Calculated properties

1. orthorhombic F4Ir(001) surface (Fdd2), outermost layer 2 F, subsurface IrF2, from the bulk band edges: r²SCAN ionisation energy 8.7 eV
2. cubic Mg6O8Si(100) surface (Fm-3m), outermost layer O, subsurface Mg4O2, from the bulk band edges: r²SCAN ionisation energy 5.8 eV
3. BaMnS2 (Cmcm), (010) surface, ending in S over Ba, from the bulk band edges: r²SCAN+rVV10 ionisation energy 5.4 eV
4. monoclinic Ho3PrS6(30-1) surface (P21/m), outermost layer S, subsurface 2 S, from the bulk band edges: r²SCAN (remark: 4f levels left out) ionisation energy 6.3 eV
5. tetragonal zircon BiO4V(100) surface (I41/amd), outermost layer O, subsurface BiVO2, from the bulk band edges: HSE ionisation energy 8.1 eV
6. triclinic C7H14Ag2N4S2(001) surface (P-1), outermost layer N, subsurface AgC, from the bulk band edges: HSE ionisation energy 7.0 eV
7. orthorhombic CdHg2S2Se(110) surface (Cmc21), outermost layer Hg2S2, subsurface HgCdSeS, from the bulk band edges: r²SCAN+rVV10 ionisation energy 5.2 eV
8. tetragonal ordered Ba0.25Sr0.75S(111) surface (P4/mmm), outermost layer half a plane of BaS, subsurface SrS, from the bulk band edges: HSE ionisation energy 5.0 eV
9. orthorhombic Ca2O4Ru(100) surface (Pbca), outermost layer O, subsurface O and Ca2Ru, from the bulk band edges: HSE ionisation energy 5.0 eV
10. LaSe2 (P21/c), (10-1) surface, ending in La over Se, from the bulk band edges: HSE ionisation energy 4.5 eV
11. triclinic Cd2CuO8P2(001) surface (P-1), outermost layer O, subsurface O and Cd, from the bulk band edges: r²SCAN ionisation energy 6.6 eV
12. orthorhombic S2Si(110) surface, outermost layer S, subsurface S and 2 Si, from the bulk band edges: HSE ionisation energy 6.9 eV
13. orthorhombic O5Ta2(211) surface (Pmma), outermost layer half a plane of O, subsurface half a plane of O, half a plane of O and O, from the bulk band edges: r²SCAN ionisation energy 8.6 eV
14. Zn4P6N12S (I-43m), (110) surface, ending in half a plane of P over 2 N, from the bulk band edges: HSE ionisation energy 7.8 eV
15. C18H10N4O4Zn (P-1), (01-1) surface, ending in H (out of OH) over H (out of ZnCH), C, C, H, half a plane of C, N, ZnC (out of ZnCH), C, O (out of OH) and N, from the bulk band edges: HSE ionisation energy 6.5 eV
16. monoclinic Ca2LaO6Sb(001) surface (P21/c), outermost layer O, subsurface O and LaSb, from the bulk band edges: HSE ionisation energy 6.2 eV
17. Eu4OBr6 (P63mc), (10-10) surface, ending in Br over 2 Br, from the bulk band edges: r²SCAN+rVV10 ionisation energy 3.4 eV
18. quartz-type AsGaO4(01-12) surface, outermost layer O, subsurface O, from the bulk band edges: r²SCAN ionisation energy 8.7 eV
19. triclinic F2O3Te2(001) surface (P-1), outermost layer F, subsurface OF, from the bulk band edges: r²SCAN+rVV10 ionisation energy 7.5 eV
20. tetragonal Al3Fe(001) surface (P42/mnm), outermost layer Al, subsurface FeAl, from the bulk band edges: r²SCAN ionisation energy 3.8 eV
21. orthorhombic Cl2Cr(100) surface (Pnnm), outermost layer Cl, subsurface Cr, from the bulk band edges: HSE ionisation energy 7.2 eV
22. monoclinic CdHg2S3(010) surface (Cc), outermost layer Hg2S2, subsurface HgCdS2, from the bulk band edges: HSE ionisation energy 6.4 eV
23. tetragonal Ag2BInSe4(101) surface (I-4), outermost layer Ag, subsurface Se, from the bulk band edges: r²SCAN ionisation energy 5.4 eV
24. triclinic ordered GeSe0.25S0.75(-112) surface (P-1), outermost layer 2 S, subsurface Se, from the bulk band edges: HSE ionisation energy 5.5 eV
25. hexagonal H7Mg3Re(10-10) surface (P63/mmc), outermost layer Mg2H3, subsurface 4 H, from the bulk band edges: r²SCAN ionisation energy 4.3 eV
26. CaNbO4 (P-1), (001) surface, ending in 2 O over Ca, from the bulk band edges: r²SCAN ionisation energy 7.9 eV
27. ZnP2N4 (R-3), (02-21) surface, ending in P over N, P and ZnN3, from the bulk band edges: HSE ionisation energy 7.2 eV
28. Eu(ClO4)3 (P63/m), (10-10) surface, ending in half a plane of O over half a plane of O and Cl, from the bulk band edges: r²SCAN ionisation energy 8.9 eV
29. monoclinic CaP4(001) surface (P21/c), outermost layer half a plane of P, subsurface Ca, from the bulk band edges: r²SCAN ionisation energy 3.6 eV
30. Ba3S4I2 (C2/c), (11-1) surface, ending in I over Ba, from the bulk band edges: HSE ionisation energy 5.4 eV
31. tetragonal MgNi2O4(110) surface (I41/a), outermost layer half a plane of Mg, subsurface O, from the bulk band edges: HSE ionisation energy 6.2 eV
32. tetragonal ordered Mg0.75Cd0.25Te(001) surface (P-4m2), outermost layer half a plane of Cd, subsurface Te, from the bulk band edges: HSE ionisation energy 6.0 eV